| Crystal | Space group | Case | Method | Remark | Result | measured |
|---|---|---|---|---|---|---|
| orthorhombic FePdAsCl | Pmm2 | using the FeNiAsCl cell parameters | rev-vdW-DF2 | - | average nearest-neighbour interatomic distance 2.433 Å; mean distance between the palladium site and the 8 closest atoms 2.522 Å | - |
| orthorhombic BaSrTa₂O₆ | Amm2 | - | MACE-MPA-0 (machine-learned potential) | - | Hill shear modulus 53.63 GPa; aggregate Young's modulus Y (VRH) 140.1 GPa; Poisson's ratio νH in the Hill approximation 0.307; aggregate compressional wave velocity VP 4.850 km/s; transverse acoustic velocity vT in polycrystalline form 2.562 km/s; θD from the mean sound velocity 354.8 K | - |
| Zn2STe | R3m | - | MACE-MPA-0 (machine-learned potential) | - | elastic stiffness c44 18.39 GPa; Poisson's ratio νH in the Hill approximation 0.311; aggregate compressional wave velocity VP 3.967 km/s; transverse acoustic velocity vT in polycrystalline form 2.078 km/s; θD from the mean sound velocity 237.6 K | - |
| trigonal ordered CuS₀.₈₇₅Se₀.₁₂₅ | P3m1 | - | SevenNet-l3i5 (machine-learned potential) | - | Hill shear modulus 18.08 GPa; aggregate Young's modulus Y (VRH) 51.01 GPa; elastic stiffness c11 118.0 GPa; elastic stiffness c12 84.95 GPa; elastic stiffness c13 78.51 GPa; elastic stiffness c33 136.3 GPa | - |
| cubic Ir₂N | Fm3̄m | - | DFT (r2SCAN) | - | cell volume per atom 12.7 Å³ per atom | - |
| K3SbS4 | I-43m | - | SCAN | - | formation energy per atom -1.06 eV atom⁻¹ | - |
| hexagonal ordered Sn₀.₅Ge₀.₅ | P6₃mc | - | DFT (PBE) | - | cell volume per atom 30.0 Å³ per atom | - |
| hexagonal ordered Ge₀.₅Si₀.₅C | P6̄m2 | - | PBE+D3(BJ) | - | cell volume per atom 14.9 Å³ per atom | - |
| trigonal ZnSiN₂ | P3m1 | - | DFT (PBEsol) | - | cell volume per atom 10.5 Å³ per atom | - |
| orthorhombic W₃MoS₄Se₄ | Pmm2 | +2% isotropic strain within the (010) plane | PET-OMat-S+D3(BJ) (machine-learned potential) | - | strain energy Es 11.17 meV/atom; mean in-plane stress σ∥ (positive = tensile) 4.622 GPa | - |
| rhombohedral ordered Sc₀.₅In₀.₅N | R3̄m | +1.6% biaxial strain in (0001), no Poisson relaxation | DFT (PBE) | - | calculated band-gap energy 1.95 eV | - |
| trigonal BiNb₂PS₄ | P3̄m1 | - | SCAN | - | density of states within about 0.2 eV of the Fermi energy 0.284 states/eV per atom | - |
| trigonal VSiCSn | P3m1 | - | DFT (PBEsol) | - | magnetization M 0.77 Bohr magnetons per atom | - |
| hexagonal Mg2Ni | P6222 | +1.2% biaxial strain in the (11-20) plane | DFT (PBE) | - | density of states within about 0.4 eV of the Fermi energy 0.525 states/eV per atom; strain energy Es 1.937 meV/atom; mean in-plane stress σ∥ (positive = tensile) 1.504 GPa | - |
| orthorhombic ordered Sn₀.₅Si₀.₅O₂ | Fmmm | - | DFT (PBE) | doubtful: it includes the strain energy of another functional's geometry | formation energy per atom -1.97 eV atom⁻¹ | - |
| trigonal CoAg₂Al | P3m1 | pressurized to 10 GPa | DFT (PBE) | - | density of states within about 0.2 eV of the Fermi energy 0.592 states/eV per atom; Fermi velocity averaged over the Fermi surface 4.225 10⁵ m/s; spin polarization near EF -28.02 %; maximum local spin moment 0.935 μB | - |
| tetragonal BaSrNb₂O₆ | P4/mmm | pressurized to 10 GPa | DFT (LDA) | - | density of states within about 0.2 eV of the Fermi energy 0.237 states/eV per atom | - |
| orthorhombic ordered AlP₀.₅As₀.₅ | Pmn2₁ | - | DFT (r2SCAN) | - | cell volume per atom 21.6 Å³ per atom | - |
| tetragonal Sr₂NbTiO₆ | I4/m | - | SevenNet-l3i5 (machine-learned potential) | - | formation energy per atom -2.96 eV atom⁻¹ | - |
| HgBeS2 | P3m1 | - | DFT (LDA) | doubtful | lowest optical-branch frequency at the BZ center (negative for an imaginary mode) 38.12 cm-1 | - |
| monoclinic InSbOF₅ | C2/m | sheared by +6.75% between the [001] and [010] axes | DFT (PBEsol) | - | strain energy Es 2.575 meV/atom; shear stress 0.781 GPa | - |
| hexagonal Gd₂O₃ | P3̄m1 | -1% isotropic strain within the (0001) plane | DFT (PBEsol) | - | unit-cell parameter a 3.668 Å; c-axis length 5.902 Å; crystal density 8.751 g/cm3; average nearest-neighbour interatomic distance 2.285 Å; min. O–1NN distance 2.213 Å; longest O–neighbour distance in the first coordination sphere 2.572 Å | unstrained Gd2O3 (phase not stated): density = 7.41 g/cm³ (theoretical density) |
| Pb2AlTaO6 | P4/mmm | - | GW (G₀W₀@PBE) | - | calculated direct gap Eg,dir 2.850 eV | - |
| orthorhombic ordered Sn₀.₂Si₀.₃Ge₀.₅ | Imm2 | -2% isotropic strain within the (001) plane | DFT (PBE) | - | unit-cell parameter a 4.042 Å; b lattice parameter 20.27 Å; c-axis length 5.910 Å; crystal density 4.697 g/cm3; average nearest-neighbour interatomic distance 2.448 Å; min. Ge–1NN distance 2.392 Å | - |